Calculated properties

crystal, space group, system, functional, result
lutetium bismuth protactinium oxide (LuBi2Pa3O12), #12, -, HSE06, E (HSE06) 209 GPa; elastic shear modulus μ at the HSE06 level 79 GPa; K_HSE06 199 GPa; acoustic impedance Z 55.9 MRayl
magnesium manganese telluride (MgMn3Te6), #163, (2-1-12) surface plane, r2SCAN, surface energy 0.30 J m⁻²
NbMoO2, Pmn21, -, r2SCAN, formation energy from the elements -1.96 eV/atom
Li2BaSiO4, P63cm, -, r2SCAN, shear elastic modulus 41 GPa; Young's modulus E 106 GPa
niobium vanadium sulfide (Nb2VS4), #60, -, r2SCAN+rVV10, bulk modulus B_0 105 GPa
strontium copper oxide (Sr2Cu2O5), #55, (0 1 0) surface plane, r2SCAN, work function φ 5.71 eV
FePd2Ag, P4/mmm, -, r2SCAN, volume 15.0 Å3/atom
Sr2SnC3, C2/m, -, r2SCAN+rVV10, ρ 4.12 g cm⁻³; energy above the convex hull of competing phases 137 meV per atom; cohesive energy per atom 5.33 eV/atom; Fermi-level density of states 0.12 per eV per atom
BiGeTe3, #160, -, r2SCAN+rVV10, calculated bandgap energy 0.00 eV
scandium oxide (Sc3O4), #63, -, r2SCAN, ρ 4.26 g cm⁻³; energy above the convex hull of competing phases 54 meV per atom; cohesive energy per atom 6.97 eV/atom; Fermi-level density of states 0.20 per eV per atom
Ti-Nb-Fe-Sn compound TiNb2Fe6Sn3, #71, -, r2SCAN, ρ 8.67 g cm⁻³; energy above the convex hull of competing phases 59 meV per atom; cohesive energy per atom 4.67 eV/atom; Fermi-level density of states 0.51 per eV per atom
HfRu2Te6, Pnnm, -, r2SCAN+rVV10, ρ 8.25 g cm⁻³; energy above the convex hull of competing phases 242 meV per atom; cohesive energy per atom 4.26 eV/atom; Fermi-level density of states 0.51 per eV per atom